{"formula": "GaEt3 adsorbed on bare Ti(0001)", "case": "coverage 0.84 per nm², reacted: split into GaC2H5 (on Ti), 2 × C2H2 (on Ti) and 6 × H (on Ti), 2 Ga-C and 6 C-H bonds opened", "xc": "r2SCAN+rVV10", "remark": "this method missed its lab check; the slab's magnetism is unchecked; the slab's magnetism is probably much exaggerated; other products may be lower", "reactive adsorption energy relative to the gas-phase molecule (negative = exothermic) [eV]": -9.86}